Simulation summary

Crystal & Symmetry & Case & Method & Result \\
\hline
orthorhombic Mn$_{2}$Mo$_{2}$O$_{7}$ & Fdd2, no. 43 & - & r²SCAN & largest local magnetic moment (spin contribution) 4.480 μB \\
cubic Eu$_{4}$IrTl & F$\bar{4}$3m, no. 216 & - & PBE+U & largest local magnetic moment (spin contribution) 6.820 μB \\
orthorhombic LaFe$_{3}$In$_{6}$ & Pmmn, no. 59 & - & PBE & largest local magnetic moment (spin contribution) 2.270 μB \\
LaBiFe2O6 & R32 & spins alternating (0001) planes & LAK & largest local magnetic moment (spin contribution) 4.022 μB \\
rhombohedral CdMnTi$_{2}$O$_{6}$ & R3, no. 146 & +1.5% equibiaxial strain in (0001) & PBE & largest local magnetic moment (spin contribution) 4.033 μB; ΔE vs. the undeformed cell 5.209 meV per atom; mean in-plane normal stress in the tension-positive convention 4.914 GPa \\
rhombohedral LaCr$_{2}$BO$_{6}$ & R32, no. 155 & - & LDA & largest local magnetic moment (spin contribution) 2.698 μB \\
CrPO$_{4}$ & - & isolated sheet & HSE06 & largest local magnetic moment (spin contribution) 2.512 μB \\
monoclinic LiCaMnF$_{6}$ & Cc, no. 9 & - & r²SCAN & largest local magnetic moment (spin contribution) 3.740 μB \\
tetragonal YV$_{8}$Ni$_{4}$ & I4/mmm, no. 139 & - & PBE & largest local magnetic moment (spin contribution) 0.000 μB \\
hexagonal Hf$_{10}$V$_{3}$Ge & P6$_{3}$/mmc, no. 194 & - & PBE & largest local magnetic moment (spin contribution) 0.230 μB \\
GdYBr6 & - & sheet, +1% biaxial strain in its plane & PBE & largest local magnetic moment (spin contribution) 6.767 μB; ΔE vs. the undeformed cell 0.588 meV per atom; mean in-plane stress (σ$_{xx}$ + σ$_{yy}$)/2 (negative in compression) 0.192 N/m \\
hexagonal LiNi$_{6}$Al$_{6}$ & P6/mmm, no. 191 & - & PBE & largest local magnetic moment (spin contribution) 0.000 μB \\